Calculated properties

| Formula | Symmetry | System | Functional | E_vac − E_VBM [eV] |
|---|---|---|---|---|
| Ag2SiTe3 | Cc | (010) surface, 6.6 Å film | HISS+SOC | 5.82 |
| GeTe | R3̄m | freestanding sheet, 2-layer-thick film | MS1 | 4.18 |
| Ba₄SSe₃ | R3̄m | (112̄0)-oriented surface, 11.5 Å thick film | LDA | 3.65 |
| HfZnN₂ | P3m1 | (112̄0)-oriented surface, 6.5 Å thick film | PBEsol | 4.51 |